Computed values

Crystal	Symmetry	Theory	Cell volume per atom [A^3/atom]
Li2TaNbN4 (lithium tantalum niobium nitride)	C2/m	MACE-MPA-0 (machine-learned potential)	10.7